Simulation summary

[HSE06] α-gallium mononitride, V_Ga–Hᵢ, charge -1, spin 1/2, about C1 symmetry, nucleus: Ga with 4 N at 1.92 to 1.95 Å, 1.94 Å from the atom with the most spin (remark: the isotropic part lacks core polarization): principal ⁶⁹Ga hyperfine value (smallest in size) = -88.9 MHz, principal ⁶⁹Ga hyperfine value (middle in size) = -97.4 MHz, principal ⁶⁹Ga hyperfine value (largest in size) = -101 MHz